When a (010)-oriented surface of IrSbS in Pca21, no. 29 (12.0 Å film) is calculated with r2SCAN+rVV10, the electron affinity is 4.64 eV.

When the (10-10) surface of TaReSi in P-62m (17.8 Å film) is calculated with DFT (LDA), the work function φ is 4.77 eV.

When a (110)-oriented surface of AlRhFeHf in F-43m, no. 216 (4.3 Å film) is calculated with DFT-HSE06 (remark: doubtful: it includes the strain energy of another functional's geometry), the surface energy γ is 1.80 J m-2.

We ran r2SCAN+SOC on a (11-20)-oriented surface of Au2MgSrGe2 in P-3m1, no. 164 (6.6 Å film) and found that its density of states within about 0.2 eV of the Fermi energy is 0.480 states/eV per atom.

We ran DFT-r2SCAN on a (100)-oriented surface of PtK2RbO4 in I-4m2, no. 119 (15.8 Å film) and found that its density of states within about 0.2 eV of the Fermi energy is 1.448 states/eV per atom.

We ran DFT-HSE06 on the (10-11) surface of Ru4Rh in P-3m1 (9.3 Å film) and found that its density of states within about 0.2 eV of the Fermi energy is 0.854 states/eV per atom.

When Pu3Si2 in P4/mbm, no. 127 is calculated with DFT-HSE06, the density of states within about 0.4 eV of the Fermi energy is 0.703 states/eV per atom, the degree of spin polarisation around EF is 51.79 % and the maximum local spin moment is 5.380 Bohr magnetons.

When Co3CeB2 in P6/mmm, no. 191 is calculated with DFT-PBEsol, the density of states within about 0.4 eV of the Fermi energy is 0.765 states/eV per atom.

We ran DFT-r2SCAN on Pb8Pd7 in P2/m, no. 10 and found that its volume is 22.2 Å³/atom.

We ran DFT-r2SCAN on Cu4Zn2SiGeS8 in Amm2 and found that its density is 4.233 g cm⁻³, its average distance from each atom to its closest neighbor is 2.235 Å, its lattice parameter a is 7.429 Å, its lattice parameter b is 7.426 Å, its cell parameter along the c axis is 10.55 Å and its avg. distance from Ge to its 4 NNs is 2.246 Å.

When La2Ag3CuSn4 in P-4m2 is calculated with DFT-r2SCAN, the lattice parameter a is 4.591 Å and the cell parameter along the c axis is 11.39 Å.

When V(Hf)^{0} in Zr2Hf2CN3 in R-3m, no. 166 (32-atom cell) is calculated with revTPSS, the density of states within about 0.4 eV of the Fermi energy is 0.234 states/eV per atom.

When Se(S) in ZnAuRbS2 in C2/m, no. 12 (1 in 12) is calculated with MACE-MPA-0+D3(BJ) (machine-learned potential), the substitution energy is 0.27 eV.

When Ni(Pt)^{0} (next to 7 Al and 1 Ni) in Al7CuNiPt3 in Amm2, no. 38 (24-atom cell) is calculated with DFT-r2SCAN, the average nearest-neighbor outward relaxation at the defect site is -0.089 Å and the largest atomic shift in the host crystal is 0.135 Å.

We ran HISS on Co4TaNb2TiSi4 in Pmm2, no. 25 (remark: doubtful: it includes the strain energy of another functional's geometry) and found that its mixing enthalpy with respect to Pmm2 Ti3TaCo4Si4 and Pmm2 Nb3TaCo4Si4 is 271.7 meV/atom.

When V(P)^{0} (site 2 of 2) in Mg2NaKP2 in P4mm, no. 99 (24-atom cell) is calculated with DFT-PBEsol (remark: doubtful), the M_tot per cell is 0.148 Bohr magnetons and the maximum local spin moment is 0.006 Bohr magnetons.

We ran HISS on a (110)-oriented surface of Bi2Ni in Pa-3, no. 205 (9.2 Å film) (remark: doubtful: it includes the strain energy of another functional's geometry) and found that its surface energy γ is 0.55 J m-2.

When a (110)-oriented surface of AlInZr2 in Pmmm, no. 47 (5.0 Å film) is calculated with DFT-PBEsol, the density of states within about 0.2 eV of the Fermi energy is 1.313 states/eV per atom.

We ran DFT-r2SCAN on Cs2Br2ClF3 in P3m1, no. 156 and found that its volume is 34.8 Å³/atom.

When Sb(Ge) in NiBaGe in Pnma, no. 62 (1 in 8) is calculated with r2SCAN+SOC, the density of states within about 0.4 eV of the Fermi energy is 0.552 states/eV per atom.

We ran optB88-vdW on BiCu2F8 in C2/m, no. 12 and found that its calculated VBM–CBM gap is 0.00 eV.

When Ta substituting for Zr in ZrBr2I2 in P-1 (1 in 6) is calculated with DD-r2SCANH (remark: doubtful), the calculated largest spacing between adjacent energy levels near the Fermi level is 2.477 eV.

When IrRuW2 in C2/m, no. 12 is calculated with DFT-r2SCAN, the density of states within about 0.4 eV of the Fermi energy is 0.825 states/eV per atom and the mixing enthalpy with respect to Pmma WIr and Pmma WRu is -9.596 meV/atom.

When a (010)-oriented surface of AuRbCsP in Ama2, no. 40 (19.0 Å film) is calculated with DFT (LDA), the ionisation energy is 0.92 eV.